Calculated properties

We ran r2SCAN on a learned potential's geometries on an excess sulfur atom in a-Ta$_4$N$_5$ (average over structural realizations) (remark: a learned potential made the glass; too high, as those sites weren't relaxed in DFT) and found that its median site-energy offset above the most stable site, excluding it is 4.27 eV.
We ran r2SCAN on a learned potential's geometries on an excess oxygen atom in a-Cu$_{50}$Ta$_{50}$ (average over structural realizations) (remark: a learned potential made the glass; too high, as those sites weren't relaxed in DFT) and found that its median site-energy offset above the most stable site, excluding it is 1.60 eV.